Computed values

crystal  symmetry  case  theory  result
BaTi$_{2}$SnO$_{6}$  P4/mmm  -  MACE-MPA-0+D3(BJ) (machine-learned potential)  bulk modulus 185 GPa
NbMoO$_{4}$  -  2D slab, +1.2% in-plane biaxial strain  DFT (PBE)  work function 7.74 eV
ordered Hf$_{0.25}$Ti$_{0.75}$O$_{2}$  P2/m  biaxially strained by -1.5% in the (100) plane  DFT (LDA)  volume 10.5 Å³/atom
MgO  P42/mnm  on the lattice of ZnO  PET-OMat-S (machine-learned potential)  lowest optical phonon at the zone centre (negative if imaginary) 106.6 cm⁻¹